Calculated properties

compound  symmetry  method  heat of formation [eV/atom]
VNb3  Cmcm, no. 63  r2SCAN meta-GGA  0.03